{"formula": "bare Cu(111) vs. β-Si3N4(0001), σ(OH) = 6.0 nm⁻², σ(NH) = 6.0 nm⁻²", "case": "initial uptake of HfCl4 after the inhibitor (dimethylamino)trimethylsilane (100 Pa; a layer with a one-molecule gap in each cell wherever it stays), p_precursor = 10 Pa", "xc": "transition-state theory on rev-vdW-DF2//r²SCAN+rVV10 (no better than guessing on published processes)", "remark": "this method missed its lab check on sticking probabilities; first steps on ideal surfaces, not a film's selectivity; the limits are for a further step that takes 1 s or no time; the slab has a lower form; this approach missed its lab check on selectivity; uptake on hydroxylated Si3N4 is rough", "lower limit of log10 of the uptake rate on Cu(111) over that on hydroxylated Si3N4 at 150 °C": -8.8, "lower limit of log10 of the uptake rate on Cu(111) over that on hydroxylated Si3N4 at 250 °C": -10.2, "lower limit of log10 of the uptake rate on Cu(111) over that on hydroxylated Si3N4 at 350 °C": -7.2, "log₁₀ of uptake rate on Cu(111) over hydroxylated Si3N4 (upper limit, 150 °C)": 0.0, "log₁₀ of uptake rate on Cu(111) over hydroxylated Si3N4 (upper limit, 250 °C)": 3.8, "log₁₀ of uptake rate on Cu(111) over hydroxylated Si3N4 (upper limit, 350 °C)": 3.8}